Crystal  Symmetry  Case  observed  Functional  Remark  Result
aluminium nitride  P63/mmc  -  AlN (hexagonal, P63mc): bulk modulus 207.9 GPa  PET-OMat-S+D3(BJ) (machine-learned potential)  -  bulk modulus K 252 GPa
gallium mononitride  Fm-3m  on the lattice of ScN  -  LDA+SOC  doubtful  DOS within ~0.2 eV of E_F 0.122 states/eV per atom
CeTi2Ga2Sb  P4mm  -  -  PBE  -  volume 21.6 Å^3/atom
lonsdaleite (carbon)  -  -1% biaxial strain in the (0001) plane  unstrained C (diamond, Fd-3m): smallest direct gap 7.02 eV (single crystal, 295 K, reflectance)  GW (G0W0 from PBE)  -  calculated minimum direct band gap 6.836 eV